Relaxed structures from a DFT study of amorphous Ta48N12O40; melt-quenched

They can include metastable forms, forms that only their symmetry keeps from distorting, and reference structures, such as a clean host or a free molecule. Many lattices were held, and may come from another functional. Learned potentials proposed many of the starting structures, and made any amorphous part.

A cell of the glass (17 N, 56 O and 67 Ta atoms), relaxed in PBEsol with its volume free:
140
Lattice="12.2703 0 0 0 12.2703 0 0 0 12.2703" pbc="T T T"
O 2.457 4.418 0.025
O 9.726 5.133 0.106
Ta 8.732 10.234 0.244
Ta 9.446 7.153 0.32
O 7.276 4.282 0.511
N 3.148 10.113 0.525
Ta 0.338 7.076 0.589
Ta 3.172 7.999 0.59
Ta 1.063 9.909 0.661
O 4.651 6.449 0.825
Ta 5.103 10.553 0.826
O 7.254 6.896 0.888
O 6.894 9.724 0.858
Ta 11.373 11.8 0.915
O 9.295 12.142 0.997
Ta 11.012 3.74 1.052
O 0.095 5.099 1.179
Ta 5.042 1.697 1.301
Ta 3.61 4.719 1.542
Ta 1.648 0.632 1.664
O 9.184 3.164 1.703
O 2.194 6.624 1.664
O 6.941 1.833 1.868
O 4.677 8.72 1.851
Ta 10.894 9.005 2.009
O 9.509 7.322 2.303
O 8.846 9.767 2.274
N 4.985 3.475 2.48
Ta 7.305 3.739 2.46
Ta 6.06 7.073 2.491
N 12.103 0.455 2.695
Ta 3.001 10.177 2.723
O 11.792 3.045 2.785
O 2.315 4.038 2.803
Ta 6.677 9.737 3.005
Ta 1.068 7.875 3.148
Ta 4.903 11.998 3.199
N 2.778 0.069 3.294
O 4.239 5.99 3.304
Ta 3.306 2.252 3.372
Ta 0.364 4.848 3.386
N 6.613 5.421 3.399
Ta 0.28 10.867 3.494
O 9.419 1.002 3.558
Ta 9.419 11.225 3.58
Ta 9.753 3.389 3.652
Ta 7.389 1.294 3.8
Ta 10.628 6.479 3.835
Ta 8.681 8.355 3.945
N 3.014 8.544 3.981
Ta 0.328 1.652 4.249
O 1.553 6.167 4.419
Ta 5.291 4.075 4.465
Ta 8.09 5.654 4.726
Ta 3.434 6.815 4.903
Ta 4.657 9.595 4.953
O 10.909 2.543 5.12
O 0.708 3.767 5.12
Ta 11.311 9.084 5.073
N 10.749 11.233 5.141
Ta 2.774 12.059 5.262
Ta 6.986 11.256 5.355
N 4.818 11.643 5.415
Ta 1.802 9.384 5.547
Ta 9.72 0.866 5.665
Ta 7.576 3.089 5.742
O 5.016 7.584 5.666
Ta 5.223 1.419 5.785
Ta 2.383 2.732 5.904
Ta 10.978 4.535 5.888
O 4.075 4.927 5.901
Ta 6.898 8.121 6.044
N 1.325 1.138 6.167
Ta 0.402 6.922 6.29
O 2.309 7.53 6.386
Ta 0.012 11.842 6.457
Ta 9.748 7.42 6.562
Ta 9.298 10.351 6.596
O 7.934 6.187 6.78
N 1.912 10.891 6.907
O 3.986 2.358 7.118
O 11.085 1.037 7.186
O 6.601 2.084 7.243
O 9.115 3.954 7.183
O 11.074 6.028 7.353
N 8.293 8.671 7.423
O 11.64 3.536 7.509
O 2.165 4.027 7.62
Ta 7.763 0.563 7.671
Ta 4.453 4.155 7.836
Ta 6.652 10.067 7.906
O 6.315 4.624 8.095
O 5.792 8.167 8.063
Ta 11.762 9.36 8.083
Ta 10.08 2.372 8.175
O 4.812 10.652 8.257
N 0.614 7.604 8.374
Ta 8.122 5.138 8.534
O 3.886 5.924 8.493
Ta 2.935 10.663 8.529
N 12.057 11.366 8.51
O 8.417 10.838 8.641
O 3.099 8.706 8.673
Ta 0.735 3.687 8.854
O 6.35 0.29 9.109
O 9.218 6.644 9.215
Ta 4.504 7.474 9.238
Ta 9.113 8.831 9.248
O 9.156 0.941 9.351
Ta 11.339 6.839 9.367
O 11.711 2.237 9.456
O 9.167 3.708 9.527
Ta 10.279 11.365 9.46
O 4.141 3.444 9.559
O 2.543 12.142 9.686
O 0.161 5.175 9.757
Ta 1.497 8.474 10.087
O 1.63 2.766 10.295
Ta 0.63 11.161 10.393
O 7.469 5.073 10.49
O 5.782 7.027 10.583
Ta 6.233 0.46 10.94
O 3.298 7.798 10.915
N 11.283 0.133 11.049
O 5.026 11.129 11.147
Ta 11.119 9.126 11.243
O 7.537 2 11.256
Ta 3.389 3.019 11.317
N 8.901 8.582 11.306
O 7.84 11.611 11.316
Ta 0.04 1.817 11.387
O 11.075 6.948 11.422
Ta 9.385 0.876 11.515
Ta 8.674 3.661 11.484
N 4.527 1.363 11.575
N 10.418 2.672 11.648
Ta 3.066 11.9 11.7
O 4.882 4.309 11.827
Ta 6.175 5.691 11.903
O 2.001 1.505 12.185

A cell of the glass (17 N, 56 O and 67 Ta atoms), relaxed in PBEsol with its volume free:
140
Lattice="12.2713 0 0 0 12.2713 0 0 0 12.2713" pbc="T T T"
Ta 0.41 3.484 0.014
O 8.976 0.572 0.13
O 6.408 1.894 0.101
N 9.695 7.143 0.13
Ta 11.329 8.325 0.164
O 2.428 10.102 0.163
O 7.95 10.219 0.22
Ta 5.084 3.41 0.292
O 6.384 4.863 0.318
Ta 3.162 8.178 0.361
Ta 9.887 10.918 0.354
O 4.93 9.33 0.704
O 0.622 1.742 0.799
Ta 0.94 6.124 0.755
Ta 8.504 8.462 1.236
O 8.853 4.73 1.252
Ta 10.566 5.799 1.432
Ta 2.987 11.49 1.388
N 5.037 11.918 1.558
O 1.484 4.212 1.653
Ta 5.75 7.844 1.834
Ta 6.98 11.048 1.761
O 2.422 6.925 1.862
N 4.331 2.875 1.971
N 10.551 11.975 1.964
Ta 8.635 0.864 2.217
Ta 12.092 0.929 2.296
N 1.289 11.9 2.308
O 7.352 2.485 2.363
Ta 5.698 1.371 2.476
O 11.382 2.888 2.624
O 5.875 5.954 2.567
N 3.135 9.87 2.593
Ta 7.914 5.502 2.856
Ta 0.13 4.541 3.232
Ta 11.675 7.401 3.281
Ta 9.847 10.432 3.311
Ta 3.137 8.031 3.351
Ta 3.182 3.421 3.516
O 1.089 8.469 3.59
O 1.514 2.436 3.719
N 8.971 3.986 3.731
Ta 1.462 10.446 3.721
Ta 4.727 10.826 3.74
N 5.135 8.442 3.914
Ta 7.056 9.374 3.917
O 1.949 5.027 4.038
Ta 9.164 7.698 3.977
O 11.681 1.017 4.237
Ta 10.215 2.493 4.332
O 11.731 10.558 4.283
Ta 7.399 2.769 4.409
O 6.783 4.893 4.51
Ta 5.259 6.271 4.459
Ta 7.747 12.126 4.499
O 4.281 4.561 4.642
N 12.027 5.938 4.758
O 1.391 12.077 4.896
Ta 9.987 5.19 5.011
Ta 4.902 1.147 5.082
O 3.389 7.032 5.138
O 9.65 11.586 5.069
Ta 2.049 1.61 5.495
Ta 11.487 12.019 5.722
N 5.894 2.857 5.86
Ta 1.706 5.804 5.889
Ta 2.942 11.125 5.917
O 6.247 7.037 6.039
N 9.34 7.179 5.989
O 10.356 1.663 6.144
Ta 4.716 8.56 6.064
Ta 11.472 7.316 6.202
O 1.259 7.73 6.372
Ta 7.72 8.493 6.444
Ta 6.005 11.213 6.415
Ta 6.832 4.707 6.546
Ta 4.039 3.551 6.573
O 0.762 4.266 6.692
O 0.817 10.704 6.714
O 0.405 1.023 6.819
Ta 9.503 3.194 7.125
O 3.183 5.314 7.108
O 3.236 9.562 7.206
Ta 6.814 1.805 7.343
O 6.111 9.338 7.315
O 11.46 8.891 7.445
O 8.75 9.757 7.514
O 7.579 12.167 7.539
O 10.699 11.723 7.559
Ta 3.82 0.816 7.681
Ta 9.102 6.049 7.72
Ta 1.074 2.651 7.87
O 4.251 7.474 7.88
Ta 1.254 9.052 7.94
Ta 11.775 5.277 8.051
O 5.025 11.496 8.176
N 6.99 5.861 8.283
Ta 1.186 11.98 8.274
N 11.244 3.299 8.379
N 2.954 2.752 8.467
Ta 4.876 5.633 8.468
Ta 9.154 11.353 8.496
O 1.203 5.319 9.126
O 9.289 7.682 9.134
Ta 3.514 10.648 9.147
Ta 7.509 4.041 9.186
O 0.14 10.355 9.234
Ta 4.757 2.952 9.262
Ta 10.926 8.914 9.327
O 0.676 1.293 9.434
O 6.7 2.114 9.417
O 9.071 0.707 9.623
Ta 7.321 7.289 9.689
Ta 3.496 7.839 9.708
O 7.063 9.21 9.923
Ta 10.189 3.801 10.017
O 9.797 10.389 10.114
O 5.693 4.559 10.181
Ta 0.72 7.042 10.203
O 2.015 11.559 10.195
Ta 2.576 1.331 10.278
Ta 2.605 5.148 10.542
Ta 10.27 6.471 10.476
O 6.653 12.196 10.83
O 1.752 3.262 10.94
O 8.387 3.301 10.915
Ta 1.186 9.718 10.898
O 4.569 10.92 10.88
Ta 7.918 1.323 10.976
N 4.274 2.251 11.143
Ta 5.546 9.21 11.068
O 11.056 2.914 11.493
Ta 5.259 6.3 11.45
Ta 4.954 0.414 11.744
O 3.835 4.83 12.054
Ta 8.011 5.941 12.114
O 11.715 10.366 12.099
O 2.862 0.495 12.168
N 6.769 7.627 12.185
N 1.07 8.021 12.153
